DFT results

Calculations on Sr2AlBiO6 (No. 14) with GW (G0W0@r²SCAN) (remark: doubtful) yield a calculated width of the largest electronic gap close to EF of 2.937 eV.